Computed values

crystal; system; method; remark; result
clean Au(111); ordered monolayer of the carboxylic acid C8H8O2 (R-COOH → RCOO* + ½ H2, R = benzyl), Γ = 3.43 molecules nm⁻², 1/cell; BEEF-vdW on rev-vdW-DF2 geometries; "this kind of calculation missed its lab check; such changes were mostly too negative; without the herringbone reconstruction"; change in work function on coating -0.45 eV
bare w-ZnO(10-10); ordered monolayer of the phosphonic acid C11H25O3P (R-PO(OH)2 → RPO3H* + H*, R = undecyl, H* on a surface anion), Γ = 3.98 molecules nm⁻², 2/cell; r2SCAN+rVV10 on rev-vdW-DF2 geometries; "this kind of calculation missed its lab check; such changes were mostly too negative; a proton has passed between the heads, so the equation gives their average form"; change in work function on coating (the step in the vacuum level, with no band bending) -0.17 eV
bare Pt(111); ordered monolayer of the phosphonic acid C4H11O3P (R-PO(OH)2 → RPO3* + H2, R = butyl), 4.28 molecules per nm², 2 per cell; r2SCAN+rVV10 on rev-vdW-DF2 geometries; "this kind of calculation missed its lab check; such changes were mostly too negative"; change in work function on coating -1.49 eV
fully OH-capped 4H-SiC(0001) surface, one OH per topmost Si; ordered monolayer of the silanetriol C11H27NO3Si (O-H* + R-Si(OH)3 → O-Si(OH)2R* + H2O, R = 11-aminoundecyl), Γ = 4.07 molecules nm⁻², 1/cell; BEEF-vdW on rev-vdW-DF2 geometries; "this kind of calculation missed its lab check; on the hexagonally stacked one of this polytype's two terraces; such changes were mostly too negative; the silanes aren't cross-linked; the uncoated slab has two close forms, which differ in work function"; change in work function on coating (the step in the vacuum level, with no band bending) -0.23 eV
adsorbate-free AlN(10-10); ordered monolayer of the sulfonic acid C4H10O3S (R-SO3H → RSO3* + H*, R = butyl, H* on a surface anion), Γ = 3.24 molecules nm⁻², 1/cell; BEEF-vdW on rev-vdW-DF2 geometries; "this kind of calculation missed its lab check; such changes were mostly too negative"; change in work function on coating (the step in the vacuum level, with no band bending) -0.62 eV
adsorbate-free rutile-type SnO2(110); ordered monolayer of the carboxylic acid C13H23F3O2 (R-COOH → RCOO* + H*, R = 12,12,12-trifluorododecyl, H* on a surface anion), Γ = 3.11 molecules nm⁻², 2/cell; r2SCAN+rVV10 on rev-vdW-DF2 geometries; "this kind of calculation missed its lab check; sensitive to the slab's thickness; such changes were mostly too negative"; change in work function on coating (the step in the vacuum level, with no band bending) -1.03 eV
adsorbate-free GaN(10-10); ordered monolayer of the thiol C6H5F9S (R-SH → RS* + H*, R = 1H,1H,2H,2H-perfluorohexyl, H* on a surface anion), Γ = 2.03 molecules nm⁻², 1/cell; r2SCAN+rVV10 on rev-vdW-DF2 geometries; "this kind of calculation missed its lab check; such changes were mostly too negative"; change in work function on coating (the step in the vacuum level, with no band bending) 0.67 eV
clean Rh(111); ordered monolayer of the phosphonic acid C4H11O3P (R-PO(OH)2 → RPO3H* + ½ H2, R = butyl), Γ = 4.6 molecules nm⁻², 2/cell; r2SCAN+rVV10 on rev-vdW-DF2 geometries; "this kind of calculation missed its lab check; such changes were mostly too negative"; change in work function on coating -1.47 eV
bare θ-TaN(0001), ending in Ta; ordered monolayer of the thiol C6H6S (R-SH → RS* + ½ H2, R = phenyl), 4.48 molecules per nm², 2 per cell; r2SCAN+rVV10 on rev-vdW-DF2 geometries; "this kind of calculation missed its lab check; such changes were mostly too negative; a ring has leant over, and binds through its carbons"; change in work function on coating -2.39 eV
clean Pd(111); ordered monolayer of the amine C4H11N (R-NH2 → RNH2*, R = butyl), Γ = 3.81 molecules nm⁻², 1/cell; rev-vdW-DF2; "this kind of calculation missed its lab check; r2SCAN+rVV10's magnetism here may be an artefact; such changes were mostly too negative"; change in work function on coating -2.74 eV
clean Ir(111); ordered monolayer of the phosphonic acid C12H24F3O3P (R-PO(OH)2 → RPO3H* + ½ H2, R = 12,12,12-trifluorododecyl), Γ = 4.49 molecules nm⁻², 2/cell; optB88-vdW on rev-vdW-DF2 geometries; "this kind of calculation missed its lab check; such changes were mostly too negative; noisy by about 0.05 eV"; change in work function on coating -0.30 eV
clean Cu(110); ordered monolayer of the carboxylic acid C19H38O2 (R-COOH → RCOO* + ½ H2, R = octadecyl), Γ = 5.58 molecules nm⁻², 1/cell; optB88-vdW on rev-vdW-DF2 geometries; "this kind of calculation missed its lab check; such changes were mostly too negative; noisy by about 0.05 eV; a thicker slab binds a little more weakly"; change in work function on coating -0.12 eV